* alpha-aluminum oxide in R-3c, rhombohedral, palladium incorporated on the aluminum sublattice, charge -3, atom: Al with 6 O at 1.85 to 1.97 Å, 3.3 Å from the defect: r2SCAN ground-state partial charge on aluminum from Bader analysis 2.52 e, change in Al Bader charge relative to the perfect crystal 0.01 e